Calculated properties

Within TASK, interstitial H in the GeO2/Ge(001) interface region (amorphous GeO2 layer, 0.8 Å away from interface 1, bonded to 1 oxygen atom(s) when the charge is +1 and 1 when it is -1) (remark: one site in one model; shallow levels aren't counted; includes a wider rearrangement of the stack; the H stays a proton, with its electrons on the stack's own atoms) is found to have a thermodynamically stable charge state with the Fermi level at the Ge valence band maximum of 1 e and a defect charge state with the Fermi level at the Ge conduction band edge of -1 e.